{"formula": "the reaction Ni(dmap)2* → Ni(dmap)* + dmap* on Ni/Si-terminated NiSi(111) precovered with 3.9 I per nm²", "case": "1.54 nm² cell, dmap: 1-dimethylamino-2-propoxide", "xc": "RPBE//rev-vdW-DF2", "remark": "any barrier to entering the layer is left out", "E_TS − E(gas-phase reactant) [eV]": -0.76}